SnCuO2, sheet, +2.4% uniaxial strain in its plane, at right angles to a shortest lattice vector, other dimensions held by PBE+D3(BJ) => σ2D (uniaxial, tensile positive) 1.562 N/m
B1 tantalum(IV) carbide by DFT-PBEsol => density of states N(E) averaged over approximately EF ± 0.2 eV 0.311 states/eV per atom, average Fermi velocity 9.649 10⁵ m/s
LiSiNO in Pca2₁ by DFT-PBEsol => formation enthalpy -1.97 eV/atom
CsAu₃S₂ in P3̄m1 by DFT-PBE => theoretical E_gap 2.35 eV
ordered Sn₀.₂₅Si₀.₂₅Ge₀.₅ in P3m1, biaxially strained by +0.8% in the (0001) plane by PET-OMat-S (machine-learned potential) => energy difference ΔE with respect to the unstrained lattice 1.166 meV atom⁻¹, mean biaxial stress (tension positive) 0.919 GPa
Ga₂Al₄As₃Sb₃ in Cm by PET-OMAD-S (machine-learned potential) => formation enthalpy -0.23 eV/atom
ordered Mg₀.₅Zn₀.₅SnO₃ in R3 by hybrid DFT (HSE06) => theoretical E_gap 3.89 eV
HfGeO4 in Cmmm, -2.4% biaxial strain in the (010) plane by GW (G0W0 from LDA) => theoretical lowest direct band-gap energy E_dir 4.024 eV
ordered Ba₀.₅Sr₀.₅O in P4/mmm, under 12 GPa pressure by DFT-PBEsol (remark: without LO-TO splitting) => top zone-centre optical mode 344 1/cm
TaNbV in Imma, under biaxial strain of -2.25% in the (001) plane, other dimensions fixed by PET-OMat-S (machine-learned potential) => energy difference ΔE with respect to the unstrained lattice 22.19 meV atom⁻¹, mean biaxial stress (tension positive) -9.819 GPa
ordered CsGeCl₁.₅I₁.₅ in P4̄m2, at the lattice parameters of Cs₂Sn₂Cl₃I₃ by DFT-PBE => theoretical E_gap 1.01 eV
LiScVO4 in Imma by PBE+U => lattice parameter along the a axis 5.986 Å, lattice parameter b 6.289 Å, cell parameter along the c axis 8.496 Å
CoNiGe₄ in R3̄m, under uniaxial strain of +0.5% in the [0001] direction by DFT-PBE => density of states N(E) averaged over approximately EF ± 0.2 eV 0.324 states/eV per atom
rock-salt hafnium(IV) carbide, shear strain of +2.25% between the [001] and [110] directions by DFT (r2SCAN) => density of states N(E) averaged over approximately EF ± 0.2 eV 0.123 states/eV per atom, energy difference ΔE with respect to the unstrained lattice 3.788 meV atom⁻¹, shear stress 4.328 GPa
TaPO in P2₁/c by DFT (r2SCAN) => density of states N(E) averaged over approximately EF ± 0.4 eV 0.314 states/eV per atom
Cu3Au-type TiPt₃ by MS2 => theoretical E_gap 0.00 eV
Li2AgHF2 in P-3m1 by SevenNet-l3i5 (machine-learned potential) => formation enthalpy -1.47 eV/atom
CSi9 in I-4 by GLLB-SC (remark: doubtful) => average electron effective mass 0.28 m0
NiAg3In8 in C2, -1% uniaxial strain along [001] by DFT-PBEsol => lattice parameter along the a axis 8.749 Å, lattice parameter b 6.775 Å, cell parameter along the c axis 8.584 Å, mass density 8.683 g/cm³, ⟨dNN⟩ 2.778 Å, minimum first-shell distance around In 2.720 Å
LuF₃ (lutetium(III) fluoride) in P3̄m1, under 12 GPa pressure by DFT-PBEsol (remark: doubtful) => lattice parameter along the a axis 3.664 Å, cell parameter along the c axis 4.108 Å, ⟨dNN⟩ 2.120 Å, minimum first-shell distance around Lu 2.054 Å, d_max from Lu to its first coordination shell 2.187 Å
IrCo₂NiAl₄ in Pmmm by DFT-PBEsol => theoretical E_gap 0.00 eV
HfTa₂C₂Si in P3̄m1, under 10 GPa pressure by vdW-DF-cx => atomic volume 12.9 A^3/atom
ordered Hf₀.₅Zr₀.₅SSe in P3̄m1, under uniaxial strain of +1% in the [11̄00] direction by PBE+D3(BJ) => average transverse strain -0.174 %
SnSi₁₁ in P3m1 by GFN1-xTB (tight binding) => lowest q = 0 optical phonon frequency ν_opt (minus sign if imaginary) 39.41 1/cm